Simulation summary

DFT (LDA) run on PbSnO2 (P4mm), +1.5% uniaxial strain along [110], other dimensions held (remark: doubtful) finished: direction-averaged hole mass mh (harmonic mean) = 2.461 m_e
DFT (r2SCAN) run on Al2 B2 O7 Sr1 (R32, #155), lattice parameters set to BaAl2B2O7 values (remark: doubtful) finished: direction-averaged hole mass mh (harmonic mean) = 4.830 m_e
DFT (PBEsol) run on Hf1 O8 Ti1 Zr2 (I-4, #82), +1% axial strain in the [001] direction finished: direction-averaged hole mass mh (harmonic mean) = 1.568 m_e, total energy per atom referenced to zero strain = 0.824 meV atom⁻¹, applied uniaxial stress (σ > 0 for tension) = 2.761 GPa
DFT (PBE) run on ordered Na0.4Li0.6F (I4/mmm, #139), -1.5% equibiaxial strain in (001) (remark: doubtful) finished: direction-averaged hole mass mh (harmonic mean) = 3.447 m_e
r²SCAN+D3(BJ) run on Al1 Cu2 In1 O4 (P-3m1, #164) (remark: doubtful) finished: direction-averaged hole mass mh (harmonic mean) = 3.367 m_e
PBE+D3(BJ) run on Al1 As1 Ga2 Sb2 (P3m1, #156) (remark: doubtful: the gap is so narrow that the bands may be inverted) finished: direction-averaged hole mass mh (harmonic mean) = 0.077 m_e
DFT (PBE) run on Ag1 Al3 Li2 O6 (C2/m, #12), (001) biaxial strain, ε∥ = -2.4%, ε⊥ = 0 (remark: doubtful) finished: direction-averaged hole mass mh (harmonic mean) = 4.553 m_e
DFT (PBEsol) run on 21R-silicon carbide, strained +2.25% in shear between [11-20] and [1-100] finished: direction-averaged hole mass mh (harmonic mean) = 0.687 m_e, total energy per atom referenced to zero strain = 3.100 meV atom⁻¹, shearing stress (τ) = 4.266 GPa [experiment: SiC (6H, P63mc): hole mass 1 m_e (p-type, Hall measurements)]